Simulation summary

| Crystal | Symmetry | Case | Functional | S off-site displacement [Å] |
|---|---|---|---|---|
| Ru | P63/mmc | H-S pair (interstitial H and S on Ru's site), 96-site supercell, 2.42 Å apart, sharing no host neighbours, H beside 5 Ru | DFT (r2SCAN) | 0.58 |